With r2SCAN, we obtain for Rh2Te3 (R-3c) a net spin moment of 0.00 μ_B/atom. Calculations on Al$_{2}$Tc (#139) with r2SCAN (remark: the magnetic order is undecided) yield a largest atom-resolved magnetic moment of 0.52 μ_B, a saturation magnetic polarisation J$_{s}$ of 0.22 T, a Fermi-level spin polarization magnitude of 50 % and an energy of the lowest non-ferromagnetic order relative to the ferromagnetic state of 4 meV per magnetic atom. Calculations on CaMn2F6 (P42/mnm) with r2SCAN yield a formation energy of -3.31 eV per atom. With a calculation of effective masses (r²SCAN on HSE06's structure, without spin-orbit coupling), we obtain for HgMg$_{2}$S$_{3}$ (#43) a conduction-band density of states effective mass of 0.27 m_e, a m*$_{DOS}$,h of 2.25 m_e, an average effective mass of holes of 1.54 m_e, a minimum energy separation to the next conduction band for states near the CBM of 0.94 eV, an electron effective mass in the lightest direction of 0.25 m_e and a m*$_{e}$ along the heaviest axis of 0.30 m_e. Calculations on SnMn$_{16}$Si$_{15}$O$_{48}$ (#1) with r²SCAN+U yield a largest atom-resolved magnetic moment of 4.24 μ_B, a saturation magnetic polarisation J$_{s}$ of 0.00 T and an energy of the lowest non-ferromagnetic order relative to the ferromagnetic state of -15 meV per magnetic atom. With r²SCAN+rVV10, we obtain for holmium(III) selenide (Ho$_{2}$Se$_{3}$) (#70) a D$_{calc}$ of 6.76 g/cm^3 and an energy relative to competing phases of -74 meV/atom. Calculations on Ag$_{3}$BaSi (#129) with r2SCAN yield a net spin moment of 0.00 μ_B/atom. With a learned potential, on slabs that it relaxed and DFT didn't, we obtain for OsNiLa$_{2}$O$_{6}$ (#148) an average surface energy of the equilibrium crystal shape from slabs relaxed with a machine-learned potential rather than DFT of 1.512 J/m², a Wulff area fraction of the main facet family from slabs relaxed with a machine-learning potential but not with DFT of 28 %, a Wulff shape flatness (MLIP-relaxed slabs, no DFT relaxation) of 1.06, a Wulff shape elongation (MLIP-relaxed slabs, no DFT relaxation) of 1 and a Wulff shape sphericity (MLIP-relaxed slabs, no DFT relaxation) of 0.96.